First-principles data

Compound  Symmetry  Method  Remark  ΔE_mix vs. I4/mmm Zr2Sb and I4/mmm Hf2Sb [meV per atom]
Hf3ZrSb2  C2/m  optB88-vdW  doubtful: it includes the strain energy of another functional's geometry  13.22